Task: estimate the DFT-r2SCAN result for lattice diffusion of Ru in fcc Rh (remark: this method missed its lab check).
Answer: excess energy of Ru on a substitutional site over the most favorable Ru configuration there 0.00 eV